α-cristobalite SiO2(101) with a surface NH2 density of 4.9 nm⁻², etch step (*O)3Si(NH2) + HF(g) → (*O)3SiF + NH3(g) (HF replacing NH2, with a neighbouring group of the surface as the proton's relay), supercell cross-section 1.63 nm² / r2SCAN+rVV10 (remark: the surface is metastable, as it has a lower form) / vacuum-aligned HOMO level of the starting slab: -5.93 eV / E_LUMO (slab, before reaction, vs. vacuum): -0.50 eV / highest occupied energy level of the slab relative to vacuum after the reaction step and removal of any gaseous product: -5.89 eV / slab LUMO energy vs. vacuum after reaction, with any gas-phase product removed: -0.65 eV